First-principles data

[HSE06] tetragonal Ta3Ge2(100) [P4/mbm], 6.8 Å thick film: density of states within about 0.2 eV of the Fermi energy = 0.676 states/eV per atom
[HISS] MnPdCu4 [F-43m], neutral Mn-on-Pd antisite, 24-atom cell: density of states within about 0.4 eV of the Fermi energy = 0.271 states/eV per atom, spin polarization near EF = -11.68 %, total magnetic moment per cell = 23.36 Bohr magnetons, largest atomic spin magnetic moment = 4.588 Bohr magnetons
[PBEsol] cubic CaCuBi [F-43m]: a-axis length = 6.578 Å, calculated density = 7.296 g/cm3, average nearest-neighbor distance = 2.848 Å, minimum interatomic distance = 2.848 Å
[PBEsol] monoclinic Rb2VF2Cl4(110) [C2/m], 5.6 Å thick film: E_vac − E_CBM = 5.08 eV
[r²SCAN+D3(BJ)] tetragonal NaAg2AsO4 [I-42m], silicon replacing arsenic, sublattice concentration 1/4: total magnetic moment per cell = 1 Bohr magnetons, largest atomic spin magnetic moment = 0.097 Bohr magnetons
[HSE06] monoclinic Au3In4 [C2/m], neutral interstitial gold, supercell size: 28 atoms, chemical potential limit: Au-rich (remark: doubtful: it includes the strain energy of another functional's geometry): ΔEf = 0.21 eV
[r²SCAN] LuB2C [Pbam], Ge substituting for C, 1 in 8: a-axis length = 6.804 Å, b-axis length = 6.887 Å, c = 3.628 Å, average bond length at the dopant site (3 nearest neighbors) = 1.932 Å, ΔV/V (per-atom volumes) = 5.399 %
[r²SCAN+D4] hexagonal Rb2NaP [P6_3/mmc], neutral sodium monovacancy, cell size N_atoms = 32: total magnetic moment per cell = 1 Bohr magnetons, largest atomic spin magnetic moment = 0.257 Bohr magnetons
[PBEsol] cubic Cu2P(111) [Fm-3m], 12.5 Å thick film: work function Φ = 4.75 eV
[PBEsol+D3(BJ)] tetragonal Ag2In2Sn(101) [P4/mbm], 9.1 Å thick film (remark: doubtful): density of states within about 0.2 eV of the Fermi energy = 0.400 states/eV per atom
[r²SCAN+rVV10+SOC] ilmenite-type CaSnO3(10-11), 18.2 Å thick film: E_surf = 1.64 J/m²
[HSE06] CsYMnBr6 [P312], (11-20) surface, 3.5 Å film: calculated bandgap = 4.42 eV
[PBEsol] cubic Ba2MgH6(111) [Fm-3m], 4.6 Å thick film: E_surf = 0.30 J/m²
[vdW-DF-cx] BaFeS2O8 [P-3], neutral O vacancy (3-fold site), 36-atom cell: total magnetic moment per cell = 12 Bohr magnetons, largest atomic spin magnetic moment = 3.605 Bohr magnetons
[LDA] orthorhombic ordered PbS0.6Se0.2Te0.2(100) [Imm2], 8.5 Å thick film: ionization potential = 4.57 eV
[HSE06] tetragonal Ru2Co4NiPtAl8 [I4/mmm]: V/N = 12.2 A^3/atom
[r²SCAN+D3(BJ)+SOC] BaPtGa3 [I4mm]: density of states within about 0.2 eV of the Fermi energy = 0.461 states/eV per atom
[PET-OMAD-S (machine-learned potential)] tetragonal Pt12AgZn3 [P4/mmm], neutral platinum monovacancy (site 3 of 5), 32-atom supercell, referenced to the pure elements: ΔEf = 1.39 eV
[HISS] monoclinic ordered Hf0.5Zr0.5SSe [P2_1/m], two-dimensional structure, number of layers: 2 (remark: doubtful: the k-points may have missed a band edge, or a crossing of bands): calculated bandgap = 1.78 eV
[BEEF-vdW] cubic LaPt4Ag [F-43m]: density of states within about 0.4 eV of the Fermi energy = 0.586 states/eV per atom
[r²SCAN+SOC] La2AuAl7 [P4mm], Si substituting for Al (site 2 of 5), 1 in 28: density of states within about 0.4 eV of the Fermi energy = 0.383 states/eV per atom
[HSE06] Pd4Bi3 [I4/mmm], (101) surface, 7.0 Å film (remark: doubtful: it includes the strain energy of another functional's geometry): E_surf = 0.78 J/m²
[HSE06] tetragonal ordered W0.375Mo0.625 [P4mm], lead replacing molybdenum (site 2 of 4), sublattice concentration 1/20: substitutional energy = 2.68 eV
[PBEsol] trigonal Ba3Au2Zn2P4 [P-3m1], silver replacing zinc, sublattice concentration 1/8: density of states within about 0.4 eV of the Fermi energy = 0.123 states/eV per atom
[Stillinger-Weber (force field)] tetragonal ordered Cd0.25Hg0.25Zn0.5Te [I-4]: V/N = 31.0 A^3/atom
[SevenNet-0 (machine-learned potential)] Zr2Cu2GeSiAs2 [P-4m2], neutral As-on-Cu antisite (site 2 of 2), 32-atom cell, from the pure elements: ΔEf = 1.61 eV
[vdW-DF2] tetragonal ordered Hf0.4Zr0.6N(001) [I4/mmm], 11.3 Å thick film (remark: doubtful: it includes the strain energy of another functional's geometry): E_surf = 1.28 J/m²
[r²SCAN] ThIrBi, (110) film, about 7 Å thick, with Y for the outermost Th: density of states within about 0.2 eV of the Fermi energy = 0.804 states/eV per atom
[optB86b-vdW] monoclinic BaGaGeSb3 [P2_1/m]: density of states within about 0.4 eV of the Fermi energy = 0.217 states/eV per atom
[r²SCAN] monoclinic ordered Ga0.75Al1.25NP [Pm], neutral phosphorus monovacancy (site 1 of 4), 32-atom supercell, referenced to the pure elements: ΔEf = 3.00 eV
[r²SCAN] rhombohedral PtFeO2(11-20) [R-3m], 8.3 Å thick film: work function Φ = 4.55 eV
[r²SCAN] monoclinic BaHBr2 [Pm]: formation energy from the elements = -1.98 eV per atom